According to r2SCAN with HSE06's shift, melt-quenched amorphous Sn$_{0.64}$Si$_{0.16}$Ga$_{0.1}$In$_{0.1}$O$_x$ (remark: a learned potential made the glass) has a calculated Tauc gap of 2.72 eV and a refractive index at 633 nm of 1.953.
According to r2SCAN+rVV10, amorphous Zr76Sr18Sc6 oxynitride with 20% N (remark: a learned potential made the glass) has a density of 5.209 g/cm³, a Young's modulus of 123 GPa, a mean coordination of the cations of 6.20, a mean bond length of 2.235 Å and a formation energy of -3.19 eV/atom.
At the r2SCAN with HSE06's shift level, glassy In0.51Zn0.4Zr0.09O1.345 (remark: a learned potential made the glass) shows a refractive index at 633 nm of 2.122.
According to r2SCAN with HSE06's shift, glassy Ge0.26Te0.35Se0.32S0.07 (remark: a learned potential made the glass) has a refractive index at 1550 nm of 3.086.
At the r2SCAN+rVV10 level, amorphous In73Si12Sn10Hf5 oxide (remark: a learned potential made the glass) shows a density of 6.518 g/cm³, a Young's modulus of 115 GPa, a mean coordination of the cations of 5.51, a mean bond length of 2.103 Å and a formation energy of -2.05 eV/atom.
At the r2SCAN with HSE06's shift level, glassy Sn0.37In0.27Si0.22Ga0.14O1.795 (remark: a learned potential made the glass) shows a calculated Tauc gap of 2.95 eV and a refractive index at 633 nm of 1.911.
According to r2SCAN with HSE06's shift, glassy Si0.93O0.07 (density 2.305 g/cm³) (remark: a learned potential made the glass; this method failed a lab check: refractive index) has a refractive index at 633 nm of 4.161.
At the r2SCAN+rVV10 level, glassy Al0.51Zr0.3La0.19O1.65 (remark: a learned potential made the glass) shows a density of 4.642 g/cm³, a Young's modulus of 116 GPa, a mean coordination of the cations of 5.51, a mean bond length of 2.087 Å and a formation energy of -3.47 eV/atom.
At the r2SCAN with HSE06's shift level, glassy As0.05Te0.9S0.05 (remark: a learned potential made the glass) shows a refractive index at 1550 nm of 4.792.
At the r2SCAN with HSE06's shift level, amorphous Si50Al25Ti25 oxide (remark: a learned potential made the glass) shows a calculated Tauc gap of 4.62 eV and a refractive index at 633 nm of 1.681.
According to r2SCAN+rVV10, glassy As0.33Se0.67 (remark: a learned potential made the glass) has a density of 4.405 g/cm³, a Young's modulus of 14.6 GPa, a mean coordination of 2.33, a mean bond length of 2.416 Å and a formation energy of -0.0182 eV/atom.
According to r2SCAN, amorphous In37Ge26Sn20Zn17 oxide (remark: a learned potential made the glass) has a static dielectric constant of 13.0.
According to r2SCAN, glassy Ge–Si–Te (20 at.% Ge, 50 at.% Si and 30 at.% Te) (remark: a learned potential made the glass) has a static dielectric constant of 17.6.
According to r2SCAN with HSE06's shift, glassy ZrAlOxNy (Zr:Al = 77:23, O:N = 72:28) (remark: a learned potential made the glass) has a calculated Tauc gap of 3.51 eV and a refractive index at 633 nm of 2.314.
At the r2SCAN with HSE06's shift level, amorphous silicon titanium oxide (Ti/(Si+Ti) = 0.05) (remark: a learned potential made the glass) shows a refractive index at 633 nm of 1.487.
At the r2SCAN level, glassy AlZrLaOxNy (Al:Zr:La = 37:35:28, O:N = 51:49) (remark: a learned potential made the glass) shows a static dielectric constant of 21.5.
According to r2SCAN, glassy SiBCaOxNy (Si:B:Ca = 62:27:11, O:N = 81:19) (remark: a learned potential made the glass) has a static dielectric constant of 5.53.
At the r2SCAN with HSE06's shift level, amorphous Hf94Al6 oxide (remark: a learned potential made the glass) shows a calculated Tauc gap of 5.55 eV and a refractive index at 633 nm of 2.076.
At the r2SCAN with HSE06's shift level, amorphous Y45Zr34Ta21 oxide (remark: a learned potential made the glass) shows a calculated Tauc gap of 5.02 eV and a refractive index at 633 nm of 2.105.
According to r2SCAN, glassy Hf0.59Si0.22Ta0.13La0.06O2.035 (remark: a learned potential made the glass) has a static dielectric constant of 15.1.
According to r2SCAN, amorphous B53Si26P21 oxide (remark: a learned potential made the glass) has a static dielectric constant of 4.00.
At the r2SCAN with HSE06's shift level, glassy Ga0.17Ge0.15Te0.68 (remark: a learned potential made the glass) shows a refractive index at 1550 nm of 3.871.
According to a learned potential, amorphous Ge30Ga8Se44S18 has a density of 4.043 g/cm³, a number density of 35.86 atoms/nm³ and a mean coordination of 2.818.
At the r2SCAN with HSE06's shift level, glassy Sb0.47Te0.53 (remark: a learned potential made the glass) shows a refractive index at 1550 nm of 5.227.
At the r2SCAN level, glassy AlHfZrOxNy (Al:Hf:Zr = 39:33:28, O:N = 95:5) (remark: a learned potential made the glass) shows a static dielectric constant of 16.7.
At the r2SCAN+rVV10 level, amorphous Ge16Te52Se32 (remark: a learned potential made the glass) shows a density of 5.068 g/cm³, a Young's modulus of 17.5 GPa, a mean coordination of 2.43, a mean bond length of 2.590 Å and a formation energy of -0.0110 eV/atom.
According to r2SCAN, amorphous Ge₂₂Sb₂₂Se₂₄Te₃₂ (remark: a learned potential made the glass) has a static dielectric constant of 26.9.
According to r2SCAN with HSE06's shift, glassy B0.62Ba0.33Zr0.05O1.36 (remark: a learned potential made the glass) has a calculated Tauc gap of 5.74 eV and a refractive index at 633 nm of 1.670.
According to r2SCAN, amorphous La52Ta31Mg9Hf8 oxide (remark: a learned potential made the glass) has a static dielectric constant of 21.5.
At the r2SCAN with HSE06's shift level, glassy Ge0.17Te0.26S0.57 (remark: a learned potential made the glass) shows a refractive index at 1550 nm of 2.661.
At the r2SCAN with HSE06's shift level, glassy Ga0.13In0.09As0.19Se0.59 (remark: a learned potential made the glass) shows a refractive index at 1550 nm of 2.694.
At the r2SCAN level, glassy SiAlZrBOxNy (Si:Al:Zr:B = 42:23:23:12, O:N = 56:44) (remark: a learned potential made the glass) shows a static dielectric constant of 10.7.